Computed values

formula  symmetry  case  functional  remark  result
ordered Ge$_{0.5625}$Si$_{0.4375}$  P3m1, No. 156  germanium-site arsenic (As$_\text{Ge}$) (site 6 of 9), 1 out of 27  optB88-vdW  doubtful: it includes the strain energy of another functional's geometry  energy of substitution 0.58 eV
CsCr$_5$S$_8$ (cesium chromium sulfide)  C2/m, No. 12  sulfur-site selenium (Se$_\text{S}$) (site 1 of 4), 1 out of 16  PBEsol0  not the ground state  theoretical largest spacing between adjacent energy levels near the Fermi level 2.091 eV; theoretical occupied-unoccupied gap 2.091 eV; M$_{tot}$ per cell 30 μB; largest local spin magnetic moment μ$_{spin}$ 3.108 μB
MoMnIrSi  F-43m  (110) surface, 4.2 Å film  r2SCAN  doubtful  surface energy σ 2.14 J m⁻²
Sc5AuAl4  P4/mmm  -  r2SCAN  -  V/N 19.3 Å3/atom